DFT results

GGA-PBEsol predicts that the (100) facet of zircon-type VYbO₄ (3.5 Å thick layer) (remark: 4f levels left out) has an EA of 3.89 eV. r²SCAN+rVV10 predicts that Cd substituting for Au in RhNiAuIn (space group F-43m) (1 in 8) has an energy of substitution of -0.37 eV. r²SCAN predicts that a neutral Pd vacancy (site 4 of 5) in MnPd12Sb3 (space group P4/mmm) (32-atom cell) has an electronic DOS in a window of about ±0.4 eV centered on the Fermi energy of 0.402 states/eV per atom, a spin polarization near the Fermi level of -3.87 %, a total magnetization of the cell of 9.831 Bohr magnetons and a highest spin moment of any atom of 4.224 Bohr magnetons. r²SCAN gives K₄Ag₂SbBi (space group No. 38) an E_form of -0.46 eV atom⁻¹. SevenNet-0 (machine-learned potential) gives the (010) surface of YIr2B2 (space group Fddd) (9.2 Å film) an E_surf of 1.29 J m-2. GGA-PBEsol gives the (110) facet of GaZn₂Hf₂ (space group No. 65) (8.0 Å thick layer) an E_surf of 2.19 J m-2. HSE06+D3(BJ) gives a 2D form of Mo₃W₂S₂Se₈ (space group No. 8) (layer count 2) a computed direct band gap of 1.901 eV and a m_h* (harmonic average over directions) of 1.121 m0. r²SCAN gives In incorporated on the Al sublattice (InAl) in AlMn (space group No. 123) (substitution level 1/16) an electronic DOS in a window of about ±0.4 eV centered on the Fermi energy of 0.511 states/eV per atom, a spin polarization near the Fermi level of -42.55 %, a total magnetization of the cell of 41.38 Bohr magnetons and a highest spin moment of any atom of 2.721 Bohr magnetons. GGA-PBEsol predicts that Au₃La (space group No. 194) has a volume per atom of 21.6 A^3/atom. HSE06 gives Al incorporated on the Cd sublattice (AlCd) (site 1 of 5) in HgCd₅S₃Se₃ (space group No. 156) (substitution level 1/15) (remark: doubtful: it includes the strain energy of another functional's geometry) an energy of substitution of 0.24 eV. HISS predicts that a sheet of UO2F2 has an IP of 11.32 eV. r²SCAN-L predicts that a neutral vacant C site (VC) in Si₅C (space group No. 164) (36-atom supercell) has an electronic DOS in a window of about ±0.4 eV centered on the Fermi energy of 0.146 states/eV per atom. MACE-MPA-0 (machine-learned potential) gives Lu₄Te₃S₂O₂ (space group No. 5) a volume per atom of 23.7 A^3/atom. BEEF-vdW predicts that Mn incorporated on the Nb sublattice (MnNb) in A15 IrNb₃ (substitution level 1/24) (remark: doubtful) has a total magnetization of the cell of 2.102 Bohr magnetons. LDA gives a neutral Ca interstitial (Caᵢ) in Sn₃IrCa₃ (space group No. 2) (pure-element reservoirs, 28-atom supercell) (remark: doubtful: it includes the strain energy of another functional's geometry) a formation energy E_f of 0.24 eV. HSE06 gives the (010) facet of Ga₃NP₂ (space group No. 44) (10.9 Å thick layer) an average nearest-neighbour interatomic distance of 2.097 Å, a distance between the top and bottom atomic planes of the slab of 9.545 Å and a closest atom–atom distance of 1.931 Å. HSE06 predicts that Al₃Ni₃Co (space group No. 44) has an electronic DOS in a window of about ±0.2 eV centered on the Fermi energy of 0.309 states/eV per atom, a spin polarization near the Fermi level of -2.75 % and a highest spin moment of any atom of 1.901 Bohr magnetons. HSE06 gives a (001)-cut slab of FeF₂ (thickness ≈ 10 Å, H substituted for the outermost F) (remark: doubtful: the result may owe much to the strain of another method's geometry) an EA of 2.69 eV. rVV10 predicts that a sheet of ScSbSeTe2 (space group C2/m) (2 layers) has an EA of 4.41 eV. LDA predicts that a neutral vacant S site (VS) (next to 3 Pt) in Pt₂IrS₆ (space group No. 12) (pure-element reservoirs, 27-atom supercell) (remark: doubtful: it includes the strain energy of another functional's geometry) has a formation energy E_f of 1.97 eV. vdW-DF-cx gives a neutral Al-on-Ta antisite in TaIrCoAl (space group P4mm) (32-atom cell) an electronic DOS in a window of about ±0.4 eV centered on the Fermi energy of 0.637 states/eV per atom. N12 gives the (001) surface of Ca3TaN3 (space group Cmcm) (5.1 Å film) (remark: doubtful: it includes the strain energy of another functional's geometry) an E_surf of 0.69 J m-2. vdW-DF-C09 predicts that the (001) facet of Zn₂CuP₂O₈ (space group No. 2) (12.3 Å thick layer) has a highest spin moment of any atom of 0.563 Bohr magnetons. LDA gives the (101) facet of Cu₈CaAs₄ (space group No. 87) (3.6 Å thick layer) a workfunction of 4.81 eV. N12 predicts that ScO (space group No. 166) (remark: doubtful: it includes the strain energy of another functional's geometry) has an E_form of -2.82 eV atom⁻¹. r²SCAN gives the (110) surface of Ag2HgGeSe2Te2 (space group Fmm2) (12.3 Å film) (remark: doubtful: the cells may differ in a second way, such as a distortion that only some of them made, so their differences needn't come from the stated change) an EA of 4.82 eV. LDA predicts that a neutral Al interstitial in VAl12 (space group Im-3) (52-atom cell, Al-rich) (remark: doubtful: it includes the strain energy of another functional's geometry) has a formation energy E_f of 1.18 eV. GGA-PBEsol gives Hg incorporated on the Ga sublattice (HgGa) (site 1 of 3) in Ga₄CuAu₃Sr₂ (space group No. 21) (substitution level 1/12) an electronic DOS in a window of about ±0.4 eV centered on the Fermi energy of 0.436 states/eV per atom. HSE06 predicts that the (101̄1) facet of Ca₃N₂ (space group No. 164) (17.8 Å thick layer) has an EA of 1.23 eV. HSE12 gives the (110) facet of Zn₂TiMg (space group No. 225) (11.1 Å thick layer) (remark: doubtful: it includes the strain energy of another functional's geometry) an E_surf of 1.21 J m-2. HSE06 gives a neutral vacant O site (VO) (next to 1 Mn and 1 Ta) in TaMnBa₄O₈ (space group No. 65) (28-atom supercell) a computed width of the largest electronic gap close to E_F of 0.786 eV, a computed HOMO-LUMO energy gap ΔE_HL of 0.303 eV, a total magnetization of the cell of 8 Bohr magnetons and a highest spin moment of any atom of 4.509 Bohr magnetons. HLE17 gives O substituting for N (site 2 of 4) in HfZr6N7 (space group I4/mmm) (7.14% O) an electronic DOS in a window of about ±0.4 eV centered on the Fermi energy of 0.369 states/eV per atom.